Simulation summary

crystal	space group	system	method	remark	result
Sn<sub>5</sub>CdO<sub>6</sub>	Pmm2, #25	nitrogen atom occupying an oxygen lattice site (site 2 of 4), with 16.7% nitrogen	r²SCAN+D3(BJ)	-	cell length a 3.581 angstrom; unit-cell parameter b 12.18 angstrom; c lattice constant 4.745 angstrom; mean distance between the dopant and its 4 nearest neighbours 2.181 angstrom; relative change in mean atomic volume 0.966 %
ordered Sc<sub>0.5</sub>In<sub>0.5</sub>N	I4<sub>1</sub>/amd, #141	(0 0 1) facet, 9.1 Å thick film	optB88-vdW	doubtful: it includes the strain energy of another functional's geometry	surface energy σ 1.15 J/m^2
Zr3CN	R3c	neutral C vacancy, 30-atom cell	DFT-r2SCAN	-	electronic density of states near the Fermi level (within about 0.4 eV) 0.614 states/eV per atom
TiZrCS	R3m, #160	(11-20) facet, 10.0 Å thick film	DFT-PBE	-	electron work function 3.43 eV